Simulation summary

When MgZn3Se2STe (Cm) is calculated with PET-MAD-S 1.6 (machine-learned potential), the arithmetic mean of the Voigt and Reuss shear moduli is 25.35 GPa, the polycrystalline Young's modulus (Hill) is 65.91 GPa, the Poisson's ratio ν_H in the Hill approximation is 0.300, the polycrystalline longitudinal elastic wave velocity v_l is 4.384 km s⁻¹, the polycrystalline transverse sound velocity is 2.343 km s⁻¹ and the θ_D from elastic constants is 269.4 K.